Within HSE12, ZnRu$_{5}$Ta$_{4}$ (#123) (remark: doubtful) is found to have a DOS near E$_{F}$ (about ±0.2 eV) of 0.501 states/eV per atom.